DFT results

| Formula | Symmetry | Case | Functional | Remark | Result |
|---|---|---|---|---|---|
| PbTiSe₃ | Pm3̄m, cubic | - | DFT-r2SCAN | - | near-Fermi-level density of states (DOS, window half-width ≈ 0.2 eV) 0.388 states/eV per atom |
| PuRh₂Si₂ | I4/mmm, tetragonal | +1% biaxial strain parallel to (100) | DFT-r2SCAN | not the ground state | near-Fermi-level density of states (DOS, window half-width ≈ 0.2 eV) 0.721 states/eV per atom; spin polarisation near the Fermi level 46.59 %; highest spin magnetic moment among all atomic sites 5.110 μB; ΔE vs. the undeformed cell -1.153 meV atom⁻¹; mean in-plane stress σ_∥ (positive = tensile) 1.693 GPa |
| SrZn₅P₄ | P3̄m1, trigonal | - | DFT-PBEsol | - | near-Fermi-level density of states (DOS, window half-width ≈ 0.2 eV) 0.121 states/eV per atom |
| TcAuF₆ | R3̄, rhombohedral | - | DFT (LDA) | doubtful: the average over energy may be far from the value at the Fermi level itself, and can even change the other way | near-Fermi-level density of states (DOS, window half-width ≈ 0.2 eV) 1.386 states/eV per atom |
| ordered HgS₀.₄Se₀.₄Te₀.₂ | C2/m, monoclinic | - | SOGGA | - | near-Fermi-level density of states (DOS, window half-width ≈ 0.2 eV) 0.359 states/eV per atom |
| VAu₃ | I4/mmm, tetragonal | - | DFT-HSE06 | not the ground state | near-Fermi-level density of states (DOS, window half-width ≈ 0.2 eV) 0.342 states/eV per atom; spin polarisation near the Fermi level 5.79 %; highest spin magnetic moment among all atomic sites 2.563 μB |
| MnP-type nickel germanide | - | -1.5% uniaxial deformation along [001], cell otherwise fixed | DFT (LDA) | - | near-Fermi-level density of states (DOS, window half-width ≈ 0.2 eV) 0.277 states/eV per atom |
| VBSe | R3̄m, rhombohedral | - | rVV10 | - | near-Fermi-level density of states (DOS, window half-width ≈ 0.2 eV) 0.365 states/eV per atom |
| W₂Ru₃Ni | Cm, monoclinic | biaxially strained by +2.4% in the (100) plane, cell otherwise fixed | DFT-HSE06 | - | near-Fermi-level density of states (DOS, window half-width ≈ 0.2 eV) 0.745 states/eV per atom; ΔE vs. the undeformed cell 29.64 meV atom⁻¹; mean in-plane stress σ_∥ (positive = tensile) 13.56 GPa |
| Sc₅Co₄Sn | P4/mmm, tetragonal | - | optPBE-vdW | - | near-Fermi-level density of states (DOS, window half-width ≈ 0.2 eV) 0.535 states/eV per atom; spin polarisation near the Fermi level 7.40 %; highest spin magnetic moment among all atomic sites 0.451 μB |
| L12 TiAl3 | Pm-3m | -2% uniaxial strain along [110] | mBEEF | - | near-Fermi-level density of states (DOS, window half-width ≈ 0.2 eV) 0.539 states/eV per atom; Fermi-surface average of v_F 5.368 10⁵ m/s; ΔE vs. the undeformed cell 5.493 meV atom⁻¹; uniaxial tensile stress (negative in compression) -4.206 GPa |
| Zr5Ni2Pt | P-4m2 | - | DFT-r2SCAN | - | near-Fermi-level density of states (DOS, window half-width ≈ 0.2 eV) 0.800 states/eV per atom |
| Hf₂Co₃NiSi₄ | C222, orthorhombic | - | DFT-PBEsol | - | near-Fermi-level density of states (DOS, window half-width ≈ 0.2 eV) 0.603 states/eV per atom; G_H 103.8 GPa; Young's modulus (Voigt–Reuss–Hill average) 265.7 GPa; ν_VRH 0.280; polycrystalline P-wave velocity 6.152 km/s; aggregate shear-wave velocity V_S 3.400 km/s |
| ordered Ta₀.₅Nb₀.₅W₃ | P4/mmm, tetragonal | - | DFT-r2SCAN | - | near-Fermi-level density of states (DOS, window half-width ≈ 0.2 eV) 0.367 states/eV per atom; G_H 126.2 GPa; Young's modulus (Voigt–Reuss–Hill average) 330.1 GPa; second-order elastic constant C11 449.2 GPa; second-order elastic constant C12 224.4 GPa; second-order elastic constant C13 184.6 GPa |
| W₅Al₂C₃ | R3̄m, rhombohedral | at 15 gigapascals | DFT (LDA) | - | near-Fermi-level density of states (DOS, window half-width ≈ 0.2 eV) 0.622 states/eV per atom |
| TiRu3Al5 | Imm2 | at 2.5 GPa | TASK | - | near-Fermi-level density of states (DOS, window half-width ≈ 0.2 eV) 0.365 states/eV per atom |